| formula | space group | system | theory | remark | equilibrium activation energy of diffusion by Ni vacancies, from its most stable site (Ni-rich) [eV] | equilibrium activation energy of diffusion by Ni vacancies, from its most stable site (Si-rich) [eV] |
|---|---|---|---|---|---|---|
| Ni2Si | Pnma | hafnium impurity atoms dissolved, rich limits set by the pure elements or spontaneous vacancies, ignoring other compounds | r²SCAN | this method missed its lab check | 4.13 | 1.90 |
| Ni3Si | Pm-3m | lithium impurity atoms dissolved, rich limits set by the pure elements or spontaneous vacancies, ignoring other compounds | optB86b-vdW on r2SCAN geometries | the same calculation in r2SCAN missed its lab check; this route is in doubt | 2.57 | 1.83 |